DFT results

Formula	Symmetry	Functional	Result
InGeO3	P-31m	HSE	lattice thermal conductivity in its best direction at 300 K by the Boltzmann equation in HSE06 22.07 W/(m K)
chalcopyrite InLiTe2	I-42d	Boltzmann equation in r2SCAN	share of the lattice thermal conductivity that is tunnelling between modes at 300 K by the Boltzmann equation in r2SCAN 1.30 %; ratio of the best direction's lattice thermal conductivity to the worst's at 300 K by the Boltzmann equation in r2SCAN 1.38; lattice thermal conductivity in r2SCAN at 300 K in the worst direction 4.63 W/(m K); mean width of the phonons, as a share of their frequency, at 300 K by the Boltzmann equation in r2SCAN 1.28 %; mean lattice thermal conductivity at 300 K by the Boltzmann equation in r2SCAN 5.21 W/(m K)